First-principles data

When Li3AuSe2 (R-3c) is calculated with PBEsol, the ε(0) is 12.0.

We ran PBEsol on trigonal Mg2SiO4 (P-3m1) (under uniaxial strain of +1.2% in the [11-20] direction) and found that its ε(0) is 8.1. Experiment gives unstrained Mg2SiO4 (forsterite, orthorhombic, Pnma) a static permittivity of 6.2.

We ran PBEsol+D3(BJ)-ATM on cubic LiTaIrAl (F-43m) (P = 12 GPa) (remark: doubtful) and found that its ε(0) is 30.6.

When orthorhombic Cd2AlPN4 (Pmn2_1) is calculated with PBEsol (remark: doubtful), the ε(0) is 11.1.

We ran r2SCAN+D3(BJ) on rhombohedral CdCN2 (R-3m) and found that its ε(0) is 10.7.

We ran PBEsol on BaIn2O4 (Fd-3m) (at 4.5 GPa) and found that its ε(0) is 10.5.

We ran r2SCAN on AlP (P42/mnm) (-1.5% biaxial strain in the (100) plane) and found that its ε(0) is 9.4. Measurements on unstrained AlP (zincblende, F-43m) find a static permittivity of 9.8.

We ran r2SCAN on orthorhombic KNaC2N2 (Pmc2_1) and found that its ε(0) is 3.0.

When monoclinic MgY4Se7 (Cm) (under uniaxial strain of +1% in the [010] direction) is calculated with PBEsol (remark: doubtful), the ε(0) is 20.6.

When orthorhombic MgZn2SSe2 (Imm2) is calculated with PBEsol, the ε(0) is 8.9.

We ran PBEsol on cubic BaSiF6 (Fm-3m) and found that its ε(0) is 4.8.

When monoclinic CsNaCdO2 (C2/m) is calculated with PBEsol (remark: doubtful), the ε(0) is 14.2.